DFT results

We ran HSE06 on r2SCAN geometries on an O atom (bonded to 1 In, 1 Ga and 1 Zn; 3.21 Å from the defect) at interstitial H (charge +1; as a hydroxyl; nearest metals In at 2.6 Å, In at 2.6 Å, Ga at 2.8 Å, Zn at 3.4 Å and In at 3.5 Å) in amorphous InGaZnO4 of low density (4.75 g/cm³) (remark: such values missed their lab check; a learned potential made the glass) and found that its ¹⁷O quadrupolar coupling constant C_Q is 5.13 MHz.